DFT results

With r2SCAN meta-GGA, we obtain for ScPd6Ga2 (space group C2/m) an absorption of a small sphere in water (400 to 700 nm) of 18 μm²/μm³ and an absorption of a small sphere in water (700 to 1350 nm) of 6.0 μm²/μm³. With r2SCAN meta-GGA, we obtain for hexagonal GaTi3Hf3Sb2 (space group P-62m, No. 189) an absorption of a small sphere in water (400 to 700 nm) of 15 μm²/μm³ and an absorption of a small sphere in water (700 to 1350 nm) of 4.4 μm²/μm³. With r2SCAN meta-GGA, we obtain for tetragonal SnIn3Pd4Sr2 (space group P-4m2, No. 115) an absorption of a small sphere in water (400 to 700 nm) of 37 μm²/μm³ and an absorption of a small sphere in water (700 to 1350 nm) of 3.8 μm²/μm³. Calculations on rhombohedral PtPuH6 (space group R-3m, No. 166) with r2SCAN meta-GGA yield an absorption of a small sphere in water (400 to 700 nm) of 11 μm²/μm³ and an absorption of a small sphere in water (700 to 1350 nm) of 18 μm²/μm³.